BaAg7Au8F32 (I422) by PBE0 → net spin moment 0.02 μB/atom
Sm8RhPd7Sb16 (I-4m2) by DFT-r2SCAN (remark: 4f moments left out) → net spin moment 0.00 μB/atom
LuAg8Mg16Ga7Te32 (I-42m) by HSEsol → net spin moment 0.00 μB/atom
chalcopyrite CuInTe2 by DFT-HSE06 → net spin moment 0.00 μB/atom
Na4CuO3 (Cc) by DFT-HSE06 (remark: the magnetic order is undecided) → net spin moment 0.12 μB/atom
Sr16RuSi7O32 (P1) by r²SCAN0 → net spin moment 0.00 μB/atom
PtGa15Se40 (P1) by r²SCAN+rVV10 (remark: the magnetic order is undecided) → net spin moment 0.02 μB/atom
Hf2Mo3Si4 (Pnma) by DFT-r2SCAN → net spin moment 0.00 μB/atom
AgZn2O(BO3) (P21/c) by DFT-r2SCAN → net spin moment 0.00 μB/atom
Ag3AsS4 (Pmn21) by r²SCANh → net spin moment 0.00 μB/atom
O3-NaCrO2 by r²SCAN+U → net spin moment 0.00 μB/atom
SrAg2Au (I4/mmm) by r²SCAN-L → net spin moment 0.00 μB/atom